* CuGe2As3 [Imm2], (010) surface, 17.7 Å film: r²SCAN work function 4.7 eV
* MgZrPdZn intermetallic [F-43m]: TM (remark: doubtful: it includes the strain energy of another functional's geometry) energy of formation -0.4 eV per atom
* Zr4Ag3 [I4/mmm], (100) surface, 5.0 Å film: r²SCAN mean distance to the nearest neighbour 2.933 Å, distance between the film's outermost nuclei 3.525 Å, shortest distance between two atoms 2.869 Å
* BaSr3Cu2 intermetallic [C2/m], (110) face, 4.2 Å film: vdW-DF2 (remark: doubtful: it includes the strain energy of another functional's geometry) surface energy 0.4 J/m²
* CsRbBi2S4 [C2]: r²SCAN energy of formation -0.9 eV per atom
* Pt3Pd3GeSi2 [P3], neutral Pd-site vacancy, 27-atom cell, from the pure elements: SevenNet-l3i5 (machine-learned potential) defect formation energy 0.8 eV
* rubidium copper tantalum selenide (Rb2CuTaSe4) [Fddd], (010) face, 17.3 Å film: optB88-vdW ionization potential 4.5 eV
* zirconium cobalt silicide (ZrCo3Si2) [C2/m], neutral H interstitial, 36-atom cell, from the pure elements: GGA-PBEsol defect formation energy -0.2 eV
* calcium lanthanum nitride (CaLaN4) [C2], neutral H interstitial, 24-atom cell: r²SCAN-L density of states within about 0.4 eV of the Fermi level 0.456 states/eV per atom
* cesium yttrium tin chloride (CsYSnCl6) [P312], (11-20) face, 10.8 Å film: GGA-PBEsol mean distance to the nearest neighbour 2.660 Å, distance between the film's outermost nuclei 10.30 Å, shortest distance between two atoms 2.483 Å
* GaAl3PSb3 [R3m], neutral P-on-Al antisite (site 2 of 3), 32-atom cell, from the pure elements: r²SCAN defect formation energy 2.0 eV
* LaPO4 [P6222], Sn substituting for P, 1 in 6: vdW-DF2 net spin moment of the cell 0.991 μB, largest spin moment on one atom 0.084 μB